First-principles data

| Compound | Symmetry | System | Theory | Remark | Result |
|---|---|---|---|---|---|
| Mg6AlO8 | Fm-3m | neutral oxygen vacancy (VO) (6-fold site), supercell of 60 atoms | HSE | - | mean density of states in a window of roughly ±0.4 eV centred on EF 0.394 states/eV per atom |
| Au3Ag3Ga | P63/m | (0001) surface, 11.8 Å film | r²SCAN | - | mean density of states in a window of roughly ±0.2 eV centred on EF 0.311 states/eV per atom |
| Hf2Sb | I4/mmm | (001) surface plane, thickness t = 14.2 Å | r²SCAN+rVV10 | doubtful: it includes the strain energy of another functional's geometry | γ_surf 2.73 J/m² |
| AuInSn | P4_2/mmc | - | r²SCAN | doubtful: the k-mesh, or the interpolation on it, may be too coarse | a 4.655 Å; c-axis lattice parameter 6.758 Å |